Calculated properties

C31H24N9O [P1] by r²SCAN+rVV10 shifted to the HSE06 gap => refractive index at 53° from [001] at a wavelength of 589 nm 1.25, principal refractive index at 589 nm (25° from a) 1.41, refractive index at 589 nm for light polarized at 31° to b 1.96
HfRb$_{2}$BrCl$_{5}$ [I4mm] by r²SCAN+rVV10 shifted to the HSE06 gap => ordinary refractive index at 589 nm 1.81, refractive index at 589 nm for light polarized along c 1.83
Cs2NaAlBr6 [P-3m1] by r²SCAN+rVV10 shifted to the HSE06 gap => ordinary refractive index at 589 nm 1.81, refractive index at 589 nm for light polarized along c 1.80
CoPO$_{4}$ [C222$_{1}$] by r²SCAN+U shifted to the HSE06 gap => n (E ∥ a, λ = 589 nm) 1.91, b-axis refractive index at 589 nm 1.91, refractive index at 589 nm for light polarized along c 1.93
CaAgZnF6 [P42nm] by r²SCAN shifted to the HSE06 gap => ordinary refractive index at 589 nm 1.77, refractive index at 589 nm for light polarized along c 1.66
C$_{6}$H$_{4}$Cl$_{3}$N [P2$_{1}$] by r²SCAN+rVV10 shifted to the HSE06 gap => b-axis refractive index at 589 nm 1.66, principal refractive index at 589 nm (5° from a) 2.00, n (λ = 589 nm, E nearly ⊥ ab) 2.02
VTl$_{2}$LiBr$_{6}$ [P-1] by r²SCAN+U+rVV10 shifted to the HSE06 gap => principal refractive index at 589 nm (39° from a) 2.11, refractive index at 589 nm for light polarized at 44° to b 2.17, refractive index at 49° from [001] at a wavelength of 589 nm 2.20
Tl$_{3}$LiS$_{2}$ [C2/m] by r²SCAN+rVV10 shifted to the HSE06 gap => b-axis refractive index at 589 nm 3.46, n (λ = 589 nm, E nearly ⊥ ab) 3.63, principal refractive index at 589 nm (10° from a) 4.04
Li$_{3}$Pr$_{2}$B$_{3}$O$_{9}$ [P2$_{1}$/c] by r²SCAN shifted to the HSE06 gap => n (E ∥ a, λ = 589 nm) 1.74, b-axis refractive index at 589 nm 1.81, refractive index n for 589 nm light polarised normal to (001) 1.81
Sr$_{2}$SiSe$_{4}$ [Ama2] by r²SCAN+rVV10 shifted to the HSE06 gap => n (E ∥ a, λ = 589 nm) 2.40, b-axis refractive index at 589 nm 2.37, refractive index at 589 nm for light polarized along c 2.42
IrSr$_{2}$Li$_{3}$O$_{6}$ [P-1] by r²SCAN shifted to the HSE06 gap => principal refractive index at 589 nm (14° from a) 0.61, refractive index at 51° from [001] at a wavelength of 589 nm 1.44, refractive index at 589 nm for light polarized at 30° to b 2.29
CeNdBr5 [P21/m] by r²SCAN+rVV10 shifted to the HSE06 gap => refractive index at 21° from [001] at a wavelength of 589 nm 2.17, principal refractive index at 589 nm (31° from a) 2.20, refractive index at 589 nm for light polarized at 35° to b 2.45
C$_{10}$H$_{8}$N$_{2}$O$_{2}$S$_{2}$Sn [P-1] by r²SCAN+rVV10 shifted to the HSE06 gap => principal refractive index at 589 nm (52° from a) 1.92, refractive index at 35° from [001] at a wavelength of 589 nm 2.07, index of refraction at 589 nm for light polarized almost perpendicular to the ac-plane 2.23
Ti$_{2}$TeSe$_{6}$ [C2/m] by r²SCAN+rVV10 shifted to the HSE06 gap => b-axis refractive index at 589 nm 2.82, principal refractive index at 589 nm (33° from a) 3.11, refractive index at 18° from [001] at a wavelength of 589 nm 3.73
Cu$_{2}$Na$_{3}$RbP$_{2}$ [Pm] by r²SCAN shifted to the HSE06 gap => principal refractive index at 589 nm (18° from a) 2.74, refractive index at 34° from [001] at a wavelength of 589 nm 3.16, b-axis refractive index at 589 nm 4.09
FeMgRb$_{2}$H$_{6}$ [P-3m1] by r²SCAN shifted to the HSE06 gap => ordinary refractive index at 589 nm 1.71, refractive index at 589 nm for light polarized along c 1.80
CeYBr5 [P21/m] by r²SCAN+rVV10 shifted to the HSE06 gap => principal refractive index at 589 nm (41° from a) 2.16, refractive index at 34° from [001] at a wavelength of 589 nm 2.18, refractive index at 589 nm for light polarized at 31° to b 2.50
NpAlCaO$_{6}$ [P-31c] by r²SCAN shifted to the HSE06 gap => ordinary refractive index at 589 nm 2.22, refractive index at 589 nm for light polarized along c 2.03
LiAuIn2Te4 [I-42m] by r²SCAN+rVV10 shifted to the HSE06 gap => ordinary refractive index at 589 nm 3.46, refractive index at 589 nm for light polarized along c 3.60
YPoBr [Pmmn] by r²SCAN shifted to the HSE06 gap + SOC => n (E ∥ a, λ = 589 nm) 3.30, b-axis refractive index at 589 nm 3.85, refractive index at 589 nm for light polarized along c 2.65
C10H10CuN2O4 [P-1] by r²SCAN+rVV10 shifted to the HSE06 gap => refractive index at 589 nm for light polarized at 37° to b 1.53, principal refractive index at 589 nm (32° from a) 1.67, refractive index at 31° from [001] at a wavelength of 589 nm 1.81
MgBiKF$_{6}$ [P-31c] by r²SCAN shifted to the HSE06 gap + SOC => ordinary refractive index at 589 nm 1.56, refractive index at 589 nm for light polarized along c 1.51
HgKRb$_{2}$F$_{5}$ [Immm] by r²SCAN shifted to the HSE06 gap => n (E ∥ a, λ = 589 nm) 1.52, b-axis refractive index at 589 nm 1.49, refractive index at 589 nm for light polarized along c 1.50
PuCe$_{2}$Ca$_{3}$P$_{6}$ [C2/m] by r²SCAN shifted to the HSE06 gap => refractive index at 589 nm for light polarized at 45° to b 3.22, n (λ = 589 nm, E nearly ⊥ ab) 3.02, n (λ = 589 nm, E along another direction 45° from b) 3.53